Computed values

When CaBeB4H16 [P-4] is calculated with r2SCAN+rVV10, the mean atomic volume is 8.1 Å3/atom.

We ran DFT-r2SCAN on NbIrAl [Cmcm] and found that its mean atomic volume is 15.4 Å3/atom.

We ran DFT-HSE06 on CuNa2P [P6_3/mmc] and found that its total magnetic moment per atom is 0.00 μ_B/atom.

When Al2Li2SeSCl4 [P-1] is calculated with r2SCAN+rVV10, the theoretical density is 2.46 g/cc, the formation energy ΔEcp relative to the most competing phases is 45 meV atom⁻¹ and the cohesive energy Ec is 3.86 eV atom⁻¹.